Simulation summary

Crystal & Space group & System & Functional & Remark & Result & experiment \\
\hline
orthorhombic Hf$_{3}$SnO$_{8}$ & #25 & [100] axis strained uniaxially by -2% & DFT (PBEsol) & - & harmonic average of the effective mass of holes over crystal directions 1.380 m_0 & - \\
tetragonal NaBiSn$_{2}$O$_{6}$ & #99 & P = 1.5 GPa & GLLB-SC & doubtful & harmonic average of the effective mass of holes over crystal directions 2.518 m_0 & - \\
AgCu7O4 & C2/m & +4.5% biaxial strain in the (001) plane, other dimensions held & DFT (PBEsol) & doubtful & harmonic average of the effective mass of holes over crystal directions 0.767 m_0 & - \\
rhombohedral Bi$_{2}$FeAlO$_{6}$ & #146 & [0001] axis strained uniaxially by +2% & LDA+U & - & harmonic average of the effective mass of holes over crystal directions 2.073 m_0; largest on-site spin moment 4.191 μ_B & - \\
WMoO6 & P21/m & - & r2SCAN+rVV10 & - & harmonic average of the effective mass of holes over crystal directions 1.675 m_0 & - \\
α-Si$_{3}$N$_{4}$ & - & [11-20] axis strained uniaxially by -1.5% & DFT (PBEsol) & - & harmonic average of the effective mass of holes over crystal directions 1.404 m_0; strain energy per atom 2.539 meV/atom; uniaxial stress σ (positive in tension) -5.010 GPa & - \\
rhombohedral ordered InSe$_{0.5}$S$_{0.5}$ & #160 & - & DFT-LDA & doubtful: the gap is so narrow that the bands may be inverted & harmonic average of the effective mass of holes over crystal directions 0.103 m_0 & - \\
Zr3HfO8 & Pmm2 & - & DFT (PBEsol) & doubtful & harmonic average of the effective mass of holes over crystal directions 1.716 m_0 & - \\
monoclinic TiGeSiO$_{6}$ & #3 & -1% isotropic strain within the (001) plane & DFT (PBEsol) & doubtful & harmonic average of the effective mass of holes over crystal directions 2.652 m_0 & - \\
monoclinic Mg$_{2}$GeSiO$_{6}$ & #9 & [010] axis strained uniaxially by +3.6% & TPSS & doubtful & harmonic average of the effective mass of holes over crystal directions 4.146 m_0 & - \\
orthorhombic PbZrO$_{3}$ & #38 & [010] axis strained uniaxially by -2% & DFT (PBEsol) & - & harmonic average of the effective mass of holes over crystal directions 0.587 m_0 & - \\
trigonal InGa$_{4}$AlN$_{6}$ & #156 & - & mBJ & - & harmonic average of the effective mass of holes over crystal directions 0.815 m_0 & - \\
rhombohedral ordered ZnSe$_{0.2}$Te$_{0.8}$ & #160 & - & r2SCAN meta-GGA & - & harmonic average of the effective mass of holes over crystal directions 0.247 m_0 & - \\
monoclinic InGa$_{3}$Al$_{2}$N$_{6}$ & #8 & +1.5% isotropic strain within the (010) plane & DFT (PBEsol) & doubtful & harmonic average of the effective mass of holes over crystal directions 0.589 m_0 & - \\
PbMg3Se2Te2 & R3m & - & DFT (PBE) & - & harmonic average of the effective mass of holes over crystal directions 0.358 m_0 & - \\
gamma-GaSe & R3m & -1% biaxial strain in the (0001) plane & PBE+D3(BJ) & - & harmonic average of the effective mass of holes over crystal directions 0.238 m_0; strain energy per atom 1.894 meV/atom; average in-plane normal stress (+ tensile, − compressive) -1.144 GPa & GaSe (phase not stated): hole mass 0.5 m_e (density-of-states, approximate value, p-type, Hall constant) \\